Mo3CrB4 (No. 8) | RPA@r²SCAN | alloy formation enthalpy from the Cmcm parent compounds CrB and MoB 16.90 meV/atom